First-principles data

compound; case; method; remark; result
unsupported (110) slab of rutile TiO2 (space group P42/mnm) containing 6 cation layers; bare 2×1 supercell of 38 Å² with 1 Ge substituting for Ti, dopants in the surface cation layer; one-shot HSE06 on r²SCAN+rVV10 orbitals and geometries; not checked against measurements; solution energy (taking up rutile GeO2 and giving off rutile TiO2) 0.245 eV per Ge
free-standing (101) slab of tetragonal (P42/nmc) Hf0.5Zr0.5O2 with 6 cation layers; indexed on a 3.6 × 3.6 × 5.2 Å cell, Hf and Zr in alternate planes, with 2 H2O taken up on each face, doped with 1 Ge for Hf per 45 Å² cell, dopants in the second cation layer at the face with the higher vacuum level before doping; PBEsol on r²SCAN+rVV10 geometries; not checked against measurements; solution energy (taking up rutile GeO2 and giving off monoclinic HfO2) -0.099 eV per Ge
freestanding ZrO2 membrane with (111) faces and 6 cation layers, derived from the polar oIII polymorph (Pca2_1); polar axis c, with 1 × (OH⁻ added on the positive face and H⁺ added on the negative face), doped with 1 Ge for Zr per 46 Å² cell, dopants in the outermost cation layer at the polarization's negative face; LDA on r²SCAN+rVV10 geometries; "not checked against measurements; includes a lasting rearrangement of the host"; solution energy (taking up rutile GeO2 and giving off monoclinic ZrO2) 0.657 eV per Ge